Calculated properties

| crystal | symmetry | case | method | remark | result |
|---|---|---|---|---|---|
| trigonal ZnCd$_{3}$STe$_{3}$ | P3m1 | - | PET-OMat-S (machine-learned potential) | - | lowest q = 0 optical phonon frequency ν$_{opt}$ (minus sign if imaginary) 25.57 cm⁻¹ |
| CdHg2Zn3Se6 | Pmm2 | - | r²SCAN | - | theoretical bandgap energy 0.62 eV |
| cubic MnCo$_{7}$ | Fm$\bar{3}$m | pressure: 6 GPa | OFR2 | - | total magnetic moment per atom 1.64 μB per atom |
| AgPdSn | F-43m | - | PET-OMat-S (machine-learned potential) | without LO-TO splitting | ω$_{max}$(Γ) 160 cm⁻¹ |
| UAs | Pm-3m | - | rVV10 | - | electronic DOS in a window of about ±0.2 eV centered on the Fermi energy 1.393 states/eV per atom; Fermi velocity averaged over the Fermi surface 1.518 10⁵ m/s; spin polarization around the Fermi energy 80.47 %; arithmetic mean of the Voigt and Reuss shear moduli 28.28 GPa; polycrystalline Young's modulus (Hill) 76.99 GPa; C$_{11}$ 168.2 GPa |
| monoclinic Ni$_{3}$Cu$_{7}$ | C2/m | - | EAM (force field) | - | lowest q = 0 optical phonon frequency ν$_{opt}$ (minus sign if imaginary) 95.65 cm⁻¹ |
| tetragonal NbCrF$_{6}$ | P4/mmm | at the lattice parameters of NbMoF$_{6}$ | r²SCAN | - | electronic DOS in a window of about ±0.2 eV centered on the Fermi energy 0.423 states/eV per atom; spin polarization around the Fermi energy 17.44 %; largest local magnetic moment (spin contribution) 3.585 μ_B |
| trigonal Sr$_{3}$FeBi$_{2}$O$_{9}$ | P$\bar{3}$m1 | - | r²SCAN | - | theoretical bandgap energy 0.00 eV |
| orthorhombic ZrNbW | Imma | - | LAK | doubtful: it includes the strain energy of another functional's geometry | formation energy 0.00 eV atom⁻¹ |
| rhombohedral Cd$_{4}$Zn$_{3}$S$_{2}$Se$_{5}$ | R3m | - | BEEF-vdW | - | electronic DOS in a window of about ±0.4 eV centered on the Fermi energy 0.276 states/eV per atom |
| trigonal Ti$_{5}$Ru$_{3}$Ga$_{2}$ | P3m1 | - | HSE06 | doubtful: it includes the strain energy of another functional's geometry | formation energy -0.29 eV atom⁻¹ |
| rhombohedral In$_{2}$Ga$_{2}$S$_{3}$Se | R3m | - | MS0 | doubtful: it includes the strain energy of another functional's geometry | formation energy -0.57 eV atom⁻¹ |
| As2Se3 | C2/m | at 1.5 GPa | LDA | - | hole eff. mass (directional harmonic avg.) 0.233 mₑ |
| cubic MnPt$_{2}$Li | Fm$\bar{3}$m | - | r²SCAN | not the ground state | electronic DOS in a window of about ±0.2 eV centered on the Fermi energy 0.263 states/eV per atom; Fermi velocity averaged over the Fermi surface 8.178 10⁵ m/s; spin polarization around the Fermi energy 5.33 %; largest local magnetic moment (spin contribution) 3.888 μ_B |
| cubic Rb$_{3}$SF | Pm$\bar{3}$m | - | RPA@r2SCAN | - | formation energy -1.85 eV atom⁻¹ |
| Ca4HfPtO8 | P2/m | -4.5% biaxial strain in the (010) plane, other dimensions held | r²SCAN | - | strong-absorption edge at α = 10 × 10⁴ cm⁻¹ 3.654 eV; power reflection coefficient at 589 nm 14.60 %; index of refraction n for 589 nm light 2.237; optical constant k at λ = 589 nm 0.027; index of refraction n for 193 nm light 2.225; optical constant k at λ = 193 nm 0.666 |